We ran DFT (r2SCAN) on a 2D form of NiMn2O8 in P-3, #147 (1 layer) and found that its ionisation energy is 8.16 eV.